{"compound": "MnAs", "space_group": "P63/mmc", "system": "started as P63/mmc", "method": "PET-OMat-S (machine-learned potential)", "formation energy [eV per atom]": -0.3, "measured": "formation enthalpy = -57.3 kJ/mol (kaneite, single crystal, 298.15 K)"}
{"compound": "ordered SnS0.25Se1.75", "space_group": "P3m1", "method": "optB88-vdW", "formation energy [eV per atom]": -0.1}